Calculated properties

Cu$_{6}$GaAl(111) (#225) by RPBE (remark: on the Cu3Al side of (111), nearest to Al and Cu) => energy of H2's fragments side by side in RPBE 0.31 eV
LaCoGe$_{3}$(001) (#107) by RPBE => energy of H2's fragments side by side in RPBE 0.65 eV
LaRuCuSn$_{2}$(101) (#129) by RPBE (remark: on (101), nearest to Cu and Ru) => energy of H2's fragments side by side in RPBE -0.92 eV